DFT results

hybrid DFT (HSE06) gives the (010) surface of AsFrLi2 (Pmmn, #59) (thickness t = 17.6 Å) an electron affinity χ of 1.84 eV.
HSE12s predicts that the (110) surface of Co3Ni2Pt (C2/m, #12) (thickness t = 9.7 Å) (remark: doubtful: the run may have ended in a false, metastable or unconverged electronic or spin state) has a magnetic moment per atom of 1.53 μB/atom.
DFT (LDA) gives a lead-on-palladium substitution (site 3 of 4) in BiO4Pd2 (P-1, #2) (1/8 substitution) (remark: doubtful: it includes the strain energy of another functional's geometry) an energy of substitution of -0.14 eV.
DFT (r2SCAN) gives AuBa4Pd2 (R-3m, #166) a DOS within ~0.4 eV of EF of 0.577 states/eV per atom.